Calculated properties

Formula; Space group; System; Functional; Remark; Result
Ti3Ta2Al2C3; No. 166; neutral Ti vacancy (3-fold site), 40-atom cell, from the pure elements; hybrid DFT (HSE06); doubtful: it includes the strain energy of another functional's geometry; formation energy 6.52 eV
Fe4Ni5; No. 139; -; DFT (r2SCAN); -; "density of states within about 0.2 eV of the Fermi level 0.872 states/eV per atom; spin polarisation near the Fermi level -68.64 %; largest spin moment on one atom 3.051 μB"
Hf2AgZn2; P4/mbm; -; PET-OMat-S (machine-learned potential); -; bulk modulus 108 GPa
BaPdGe; No. 198; (001) slab, 10.1 Å film; r2SCAN+D3(BJ); -; density of states within about 0.2 eV of the Fermi level 0.615 states/eV per atom
Ti6ZnAs2; P-62m; -; DFT (r2SCAN); -; formation energy -0.67 eV per atom
LaPd3In2; No. 194; neutral La interstitial, 36-atom cell, from the pure elements; MS-B86bl; doubtful: it includes the strain energy of another functional's geometry; formation energy 1.89 eV
MgSn4Te5; No. 12; neutral Te vacancy (site 1 of 3), 30-atom cell, from the pure elements; DFT (r2SCAN); -; formation energy 2.19 eV
TiCoSi4; No. 166; (11-20) slab, 5.4 Å film; DFT (r2SCAN); -; density of states within about 0.2 eV of the Fermi level 0.528 states/eV per atom